Calculations on N_Sb in PtSbSi (Pbca) (optimal growth conditions for forming the defect) with r2SCAN with HSE06 band edges (remark: further charges may be stable) yield a formation energy (charge -1, Fermi level at VBM) of 5.07 eV and a formation energy (charge -2, Fermi level at VBM) of 5.48 eV.

With r2SCAN with HSE06 band edges, we obtain for N_P in HgP2 (Pna2_1) (4a site at x = 0.01, y = 0.73, z = 0.15, growth conditions giving the lowest defect formation energy) (remark: further charges may be stable) a formation energy (charge +2, Fermi level at VBM) of 2.36 eV, a formation energy (charge +1, Fermi level at VBM) of 2.03 eV and a formation energy (charge 0, Fermi level at VBM) of 1.87 eV.